At the r²SCAN level, Ag2BaF4 (I41/a) (remark: has imaginary modes) shows an electronic permittivity of 2.91, a refractive index of 1.71, a birefringence of 0.024, a reflectance below the gap of 0.068, an electronic polarisability of 11.4 Å³ per formula unit and a highest polar longitudinal frequency of 376 cm-1.

At the r²SCAN level, In4MnAgS8 (R3m) (for T = 600 K) shows a median free path (heat carriers) of 27 nm, a median speed (heat carriers) of 2.3 km/s and a median lifetime (heat carriers) of 9.5 ps.